Calculated properties

WC predicts that A15 AuNb3 has a density of states within about 0.4 eV of the Fermi level of 1.179 states/eV per atom.

r²SCAN predicts that Sc2FeRu (space group P4/mmm) has a density of states within about 0.4 eV of the Fermi level of 0.858 states/eV per atom, a spin polarisation near the Fermi level of -51.48 % and a largest spin moment on one atom of 2.436 μB.

r²SCAN predicts that NbRhSb (space group F-43m) (remark: doubtful) has a density of states within about 0.4 eV of the Fermi level of 0.830 states/eV per atom.

PBEsol predicts that HfZr2TiN2 (space group Amm2) has a density of states within about 0.4 eV of the Fermi level of 0.519 states/eV per atom.

r²SCAN gives Ir2Ta (space group P2/m) a density of states within about 0.4 eV of the Fermi level of 0.458 states/eV per atom.

PBEsol gives Sn7Ge3Pb2 (space group P3m1) a density of states within about 0.4 eV of the Fermi level of 0.159 states/eV per atom, a shear modulus (Hill average) of 20.52 GPa, a Young's modulus (Hill average) of 53.08 GPa, an elastic constant C11 of 72.69 GPa, an elastic constant C12 of 27.96 GPa and an elastic constant C13 of 26.66 GPa.

rVV10 predicts that ordered SnW0.5Mo0.5Se4 (space group P3m1) has a density of states within about 0.4 eV of the Fermi level of 0.315 states/eV per atom.

r²SCAN predicts that NbW2Mo9 (space group Immm) (+1.5% biaxial strain in the (010) plane) has a density of states within about 0.4 eV of the Fermi level of 0.541 states/eV per atom and a mean in-plane stress, positive in tension of 6.364 GPa.

r²SCAN predicts that ordered Sn2Te2Se0.5S0.5 (space group P2/m) has a density of states within about 0.4 eV of the Fermi level of 0.420 states/eV per atom.

r2SCAN+rVV10 gives ordered PtS0.6SeTe0.4 (space group P3m1) a density of states within about 0.4 eV of the Fermi level of 0.241 states/eV per atom.

LDA gives ordered Hf0.5Ti0.5SnS2Se2 (space group P1) a density of states within about 0.4 eV of the Fermi level of 0.279 states/eV per atom.

HISS gives AlAg4 (space group I4/m) a density of states within about 0.4 eV of the Fermi level of 0.243 states/eV per atom.

PBEsol predicts that In3AlP2Sb2 (space group Pm) has a density of states within about 0.4 eV of the Fermi level of 0.030 states/eV per atom, a shear modulus (Hill average) of 27.46 GPa, a Young's modulus (Hill average) of 70.73 GPa, a Poisson's ratio (Hill average) of 0.288, a Vickers hardness (empirical estimate) of 4.146 GPa and a longitudinal speed of sound in a polycrystal of 4.291 km/s.

PBEsol predicts that ZnRuNb2 (space group P4/mmm) has a density of states within about 0.4 eV of the Fermi level of 0.767 states/eV per atom and a highest zone-centre vibration of the computed cell of 231.7 cm⁻¹.

PBEsol gives PbSn3Ge8 (space group Cm) a density of states within about 0.4 eV of the Fermi level of 0.149 states/eV per atom, a shear modulus (Hill average) of 30.16 GPa, a Young's modulus (Hill average) of 76.16 GPa, a highest zone-centre vibration of the computed cell of 269.2 cm⁻¹, an energy of mixing from SnGe2 and PbGe2 in the Imma structure of 6.633 meV/atom and a Poisson's ratio (Hill average) of 0.263.

BEEF-vdW gives Pd3Si (space group C2/m) a density of states within about 0.4 eV of the Fermi level of 0.298 states/eV per atom.

r2SCAN+SOC predicts that Ga2AlLa3Ca3Si3 (space group C2) has a density of states within about 0.4 eV of the Fermi level of 0.476 states/eV per atom.

vdW-DF-cx predicts that WMo2O8 (space group P-3m1) has a density of states within about 0.4 eV of the Fermi level of 0.292 states/eV per atom.

HSE12 predicts that Hf5NbPd2 (space group I4/mmm) (remark: doubtful: it relaxed to a cell whose proportions differ from the given one's by over 8%) has a density of states within about 0.4 eV of the Fermi level of 0.613 states/eV per atom and an energy of mixing from Nb3Pd and Hf3Pd in the Cmmm structure of -27.45 meV/atom.

WC predicts that hcp cobalt metal (space group P6_3/mmc) has a density of states within about 0.4 eV of the Fermi level of 1.028 states/eV per atom, a spin polarisation near the Fermi level of -38.88 % and a largest spin moment on one atom of 1.624 μB. Experiment gives Co (P63/mmc) an ordered moment of 1.72 μB (for Co, 0 K, neutron diffraction).

r2SCAN+D3(BJ) predicts that Hf6W3PdAu2 (space group Cmmm) has a density of states within about 0.4 eV of the Fermi level of 0.703 states/eV per atom and an energy of mixing from Hf2WPd and Hf2WAu in the P4/mmm structure of 4.025 meV/atom.

HSE06 predicts that TiZr2O (space group C2/c) has a density of states within about 0.4 eV of the Fermi level of 0.398 states/eV per atom, a highest zone-centre vibration of the computed cell of 490.0 cm⁻¹ and an energy of mixing from Zr3O and Ti3O in the R-3c structure of 54.80 meV/atom.

LDA predicts that GaRh2Co4Mo (space group P4/mmm) has a density of states within about 0.4 eV of the Fermi level of 1.172 states/eV per atom.

r²SCAN gives Ga2AlPSb2 (space group Cm) a density of states within about 0.4 eV of the Fermi level of 0.046 states/eV per atom and a highest zone-centre vibration of the computed cell of 351.7 cm⁻¹.